With DFT (r2SCAN), we obtain for substitutional Cd on the Si site at a perfect screw dislocation in Si [Fd-3m] (Burgers vector 1/2⟨110⟩, line along ⟨110⟩, core structure: glide set, reconstructed with a double period, one defect per 15.4 Å of line) a shortest interatomic distance to Cd at the core in charge state 0 of 2.55 Å, a net atomic charge of Cd at the dislocation core from Löwdin population analysis, charge state 0 of 1.25 e, a lowest-energy site to core center distance (q = 0) of 2.8 Å and a Voronoi excess volume, before segregation, of its most favourable core site at charge 0 of 4.8 %.